6R-TaSe2, Br_{Se} defect (site 1 of 4), on 1 of 16 sublattice sites by DFT-r2SCAN (remark: doubtful: it includes the strain energy of another functional's geometry) → substitution energy E_sub -0.1 eV
Sc2MoGa5 in I4mm by DFT-r2SCAN → length of lattice vector a 6.185 Å, unit cell dimension c 6.944 Å
ScAuIn(10-10) in P-62m, 4.4 Å thin film by DFT-r2SCAN → workfunction 4.0 eV
HfZrCN in I-4m2, B_{C} defect, on 1 of 8 sublattice sites by AM05 (remark: doubtful: it includes the strain energy of another functional's geometry) → substitution energy E_sub 0.8 eV
BaCu2Al(10-10) in R-3m, 3.7 Å thin film by DFT-PBEsol → DOS within ~0.2 eV of E_F 0.604 states/eV per atom
L12 TiPt3 in Pm-3m, Ir substituting for Pt, 1 in 24 by TASK → DOS within ~0.4 eV of E_F 0.463 states/eV per atom
LaPtAs in P63/mmc, Pb_{As} defect, on 1 of 12 sublattice sites by vdW-DF-cx (remark: doubtful: it includes the strain energy of another functional's geometry) → substitution energy E_sub 2.0 eV
TiS3 in P21/m by PBEsol+DMFT → maximum dynamically screened moment of a d shell in the paramagnetic state 0.000 Bohr magnetons, largest instantaneous d-electron local moment 1.455 Bohr magnetons
TaTe4 in C2/c, Ag_{Ta} defect, on 1 of 6 sublattice sites by DFT-HSE06 → theoretical largest gap near E_F 0.311 eV, theoretical energy of the lowest unoccupied state relative to the highest occupied state 0.311 eV; vs measured: undoped TaTe4 (phase not stated): band gap 0 eV (metallic, no gap)
Cu2ZnCl4(1 0 1) in I-42m, 4.7 Å thin film by DFT-PBEsol → surface formation energy 0.1 J m⁻²
YAg2In(1 1 0) in Fm-3m, 9.7 Å thin film by DFT (LDA) (remark: doubtful: it includes the strain energy of another functional's geometry) → surface formation energy 1.3 J m⁻²
InAl3P2As2 in P3m1, V_{As}⁰ defect (next to 4 Al), 32-atom supercell by DFT-PBEsol (remark: doubtful: the moment doesn't fit the electron count, so bands are partly filled on this k-mesh) → theoretical energy of the lowest unoccupied state relative to the highest occupied state 0.000 eV
SnGeSi4 in P3m1, P_{Ge} defect (next to 1 Ge and 3 Si), on 1 of 6 sublattice sites by DFT-HSE06 → DOS within ~0.4 eV of E_F 0.161 states/eV per atom
SrB2C2(1 0 0) in P4/mbm, 5.4 Å thin film by DFT-r2SCAN → average nearest-neighbor distance ⟨d_NN⟩ 1.682 Å, film thickness measured between the outermost atomic centers 4.333 Å, minimum interatomic distance 1.417 Å
Hf2ZrC2 in R-3m, Sc_{Zr} defect, on 1 of 7 sublattice sites by DFT-r2SCAN → DOS within ~0.4 eV of E_F 0.465 states/eV per atom
Zr2CuP in Amm2 by DFT (LDA) → DOS within ~0.4 eV of E_F 0.662 states/eV per atom
TaW2Mo(1 1 0) in Fm-3m, 4.5 Å thin film by DFT-r2SCAN → surface formation energy 3.1 J m⁻²
Mg2Al3GaGe2N8 in Cm by PET-OMAD-S (machine-learned potential) → ΔE_f -0.9 eV atom⁻¹
Ta2NbWCo8 in P3m1 by DFT-r2SCAN → DOS within ~0.4 eV of E_F 1.138 states/eV per atom, DOS spin polarization near E_F -22.50 %, maximum local spin moment 1.803 Bohr magnetons
Ga2AlN2P in Imm2, V_{Al}⁰ defect, 30-atom supercell by DFT (LDA) → net spin magnetisation per cell 1 Bohr magnetons, maximum local spin moment 0.346 Bohr magnetons
Mg5S4Se in I4/mmm by DFT-HSE06 → theoretical E_g 3.5 eV
Mg3La3PdAu2 in P-62m by MACE-MPA-0 (machine-learned potential) → average volume per atom 25 Å3/atom
RhPd(10-11) in P-3m1, 9.1 Å thin film by DFT (LDA) → workfunction 5.1 eV
HfMn2P2 in I4/mmm by PET-OMat-S (machine-learned potential) → lowest optical phonon frequency at Γ (imaginary shown as negative) 103.1 1/cm
MgHf12In3 in P4/mmm, In_{Hf}⁰ defect (site 4 of 5), 32-atom supercell by DFT-r2SCAN → DOS within ~0.4 eV of E_F 0.801 states/eV per atom
GeSi7 in P2/c, V_{Si}⁰ defect (site 2 of 4), 32-atom host supercell, Si-rich regime by MS0 (remark: doubtful: it includes the strain energy of another functional's geometry) → defect formation energy 4.4 eV
TaCo2 in Fd-3m by PBEsol+DMFT → maximum dynamically screened moment of a d shell in the paramagnetic state 0.229 Bohr magnetons, largest instantaneous d-electron local moment 1.477 Bohr magnetons
Ru2Rh3Pt2 in C2/m by BEEF-vdW → theoretical E_g 0.0 eV
MgAg2Cu in I-4m2, neutral Ag-on-Mg antisite, 36-atom cell by r2SCAN+SOC → DOS within ~0.4 eV of E_F 0.278 states/eV per atom
TaPd6Cu5(0 1 0) in Cmmm, 5.9 Å thin film by DFT-r2SCAN → average nearest-neighbor distance ⟨d_NN⟩ 2.592 Å, film thickness measured between the outermost atomic centers 3.929 Å, minimum interatomic distance 2.560 Å
RuAsSe(1 0 0) in P21/c, 11.2 Å thin film by MVS → theoretical direct band gap 0.434 eV
YAu3Ga2 in P-1, V_{Ga}⁰ defect (next to 5 Au), pure-element reservoirs, 24-atom supercell by DFT-r2SCAN (remark: doubtful: it includes the strain energy of another functional's geometry) → defect formation energy 1.0 eV